Calculated properties

With r2SCAN+rVV10, we obtain for Tl(0001) in contact with scheelite-type PbWO4(101) an interface distance d_int of 2.67 Å.
Calculations on Au(001) in contact with ZrO2(110) (polar orthorhombic hafnia type) with r2SCAN+rVV10 yield an interface distance d_int of 2.32 Å.
Calculations on Sb(0001) on ZrO2(100) (polar orthorhombic hafnia structure) with r2SCAN+rVV10 yield an interface distance d_int of 2.44 Å.
With r2SCAN+rVV10, we obtain for Pb(001) in contact with rhombohedral perovskite-type LaAlO3(11−20) an interface distance d_int of 2.43 Å.
With r2SCAN+rVV10, we obtain for Ti(0001) on TiC(001) (rock salt structure) an interface distance d_int of 1.54 Å.
Calculations on Al(111) on MgF2(100) (rutile structure) with r2SCAN+rVV10 yield an interface distance d_int of 2.54 Å.
Calculations on Ce(111) on Mo2C(111) (ζ-Fe2N structure) with r2SCAN+rVV10 yield an interface distance d_int of 1.58 Å.
With r2SCAN+rVV10, we obtain for Pt(001) on YTaO4(010) (M′-fergusonite structure) an interface distance d_int of 2.04 Å.